BaMg3(PO4)2(SO4) in P-3, (0001) surface by r2SCAN+rVV10 → E_vac − E_VBM 10.01 eV